| Crystal | Method | Work of separation (WoS) [J m⁻²] | Metal–substrate work of adhesion W$_a$ (not exceeding 2σ_metal) [J m⁻²] | Young contact angle θ$_Y$ [degrees] | Interface distance d$_{int}$ [Å] |
|---|---|---|---|---|---|
| RuAl(110)/Zr-terminated aluminium diboride-type ZrB$_2$(0001) interface | r2SCAN+rVV10 | 4.66 | 4.66 | 44 | 2.47 |